Simulation summary

Calculations on a (010)-oriented surface of V3W2Mo3 (#71) (8.7 Å film) with r2SCAN yield a work function Φ of 4.69 eV. With HSE06, we obtain for Zn3CdSTe3 (#160) a heat of formation of -0.63 eV atom⁻¹.